Calculated properties

[NiF3(H2O)3] species in an aqueous medium, octahedral coordination, spin doublet | B3LYP-D4/C-PCM with 12 explicit outer waters | average first-shell Ni–F distance 1.824 Å | Ni–water bond distance (avg.) 2.061 Å | number of H-bonds donated to outer-shell waters 5 | number of H-bonds accepted by the solute from the outer waters 3